wurtzite AlN, substitutional Y on the Al site paired with substitutional Zn on the Al site (YAl–ZnAl), charge +1, spin 1, about C1 symmetry, nucleus: Al with 4 N at 1.87 to 1.91 Å, 4.61 Å from the atom with the most spin by HSE06 (remark: the isotropic part lacks core polarization) => principal ²⁷Al hyperfine value (smallest in size) -11.2 MHz, principal ²⁷Al hyperfine value (middle in size) -12.7 MHz, principal ²⁷Al hyperfine value (largest in size) -13.0 MHz